{"formula": "orthorhombic CsSr2NpO5", "sg": "No. 71", "xc": "r2SCAN+U", "calculated band gap [eV]": 1.96}
{"formula": "Sr2Ni4InGe3", "sg": "P-4m2", "xc": "r²SCAN", "calculated band gap [eV]": 0.00}
{"formula": "monoclinic Ca2MnSnCl8", "sg": "No. 10", "xc": "HSE06", "calculated band gap [eV]": 4.15}
{"formula": "tetragonal Rb4LuSbCl12", "sg": "No. 123", "xc": "HSE06", "calculated band gap [eV]": 2.30}
{"formula": "tetragonal CdTh2N2Se2", "sg": "No. 137", "xc": "HSE06", "calculated band gap [eV]": 2.41}
{"formula": "rhombohedral Na4Cd3PuO8", "sg": "No. 166", "xc": "HSE06", "calculated band gap [eV]": 2.02}
{"formula": "monoclinic C12H16Br2N4NiO4", "sg": "No. 14", "xc": "HSE06", "calculated band gap [eV]": 3.94}
{"formula": "monoclinic C12H8N2O5", "sg": "No. 15", "xc": "HSE06", "calculated band gap [eV]": 2.94}
{"formula": "tetragonal Ti2WAu", "sg": "No. 123", "xc": "r²SCAN", "calculated band gap [eV]": 0.00}
{"formula": "trigonal Rb2GdTmS4", "sg": "No. 164", "xc": "HSE06", "remark": "4f levels left out", "calculated band gap [eV]": 3.25}
{"formula": "Co3Te4", "sg": "Fd-3m", "xc": "HSE06", "calculated band gap [eV]": 0.52}
{"formula": "monoclinic Pd6AgAu3", "sg": "No. 11", "xc": "r²SCAN", "calculated band gap [eV]": 0.00}
{"formula": "rhombohedral Sr6P3N", "sg": "No. 148", "xc": "HSE06", "calculated band gap [eV]": 1.54}
{"formula": "tetragonal Ba2S3", "sg": "No. 109", "xc": "HSE06", "calculated band gap [eV]": 2.57}
{"formula": "orthorhombic CaV2O(PO4)2", "sg": "No. 62", "xc": "HSE06", "calculated band gap [eV]": 2.43}
{"formula": "rhombohedral Rb3Y3NbS8", "sg": "No. 166", "xc": "r2SCAN+rVV10", "calculated band gap [eV]": 0.34}
{"formula": "monoclinic TaNbFe2Sb2", "sg": "No. 6", "xc": "HSE06", "calculated band gap [eV]": 1.36}
{"formula": "tetragonal VCr4Mn5", "sg": "No. 123", "xc": "r²SCAN", "calculated band gap [eV]": 0.00}
{"formula": "Ba2CaPbF8", "sg": "I4/mmm", "xc": "HSE06", "calculated band gap [eV]": 6.17}
{"formula": "orthorhombic Ba4Pd5As5", "sg": "No. 63", "xc": "HSE06", "calculated band gap [eV]": 0.00}
{"formula": "cubic Co3PtN", "sg": "No. 221", "xc": "HSE06", "calculated band gap [eV]": 0.00}
{"formula": "monoclinic Sc2WRuC3", "sg": "No. 8", "xc": "r²SCAN", "calculated band gap [eV]": 0.00}
{"formula": "triclinic C22H36CuN6O12", "sg": "No. 2", "xc": "HSE06", "calculated band gap [eV]": 3.79}
{"formula": "Ba2Ta6O15(TeO3)2", "sg": "C2/m", "xc": "HSE06", "calculated band gap [eV]": 4.40}
{"formula": "cubic BiMn6O8(PO4)", "sg": "No. 216", "xc": "HSE06", "calculated band gap [eV]": 0.00}
{"formula": "monoclinic KErP4O12", "sg": "No. 4", "xc": "HSE06", "remark": "4f levels left out", "calculated band gap [eV]": 7.42}
{"formula": "Cs4PtP2", "sg": "R-3m", "xc": "HSE06", "calculated band gap [eV]": 0.99}
{"formula": "Cs4InSbCl12", "sg": "P4/mmm", "xc": "HSE06", "calculated band gap [eV]": 2.13}
{"formula": "hexagonal ZrPd6Si4", "sg": "No. 187", "xc": "r²SCAN", "calculated band gap [eV]": 0.00}
{"formula": "Ba2YPaO6", "sg": "C2/m", "xc": "r²SCAN", "calculated band gap [eV]": 3.85}
{"formula": "MnF4", "sg": "Cmce", "xc": "HSE06", "calculated band gap [eV]": 2.96}
{"formula": "monoclinic Ca2CI", "sg": "No. 10", "xc": "HSE06", "calculated band gap [eV]": 0.00}